With hybrid DFT (HSE06), we obtain for Mn(Ga)-S(N) in gallium nitride (charge 0, spin 5/2, about Cs symmetry, nucleus: Ga with 4 N at 1.91 to 1.96 Å, 3.02 Å from the atom with the most spin, mean of 2 alike) (remark: the isotropic part lacks core polarization) an isotropic hf interaction constant a of ⁶⁹Ga of 6.42 MHz and an anisotropic part (A∥ − a_iso)/2 of the ⁶⁹Ga hyperfine interaction of 0.61 MHz.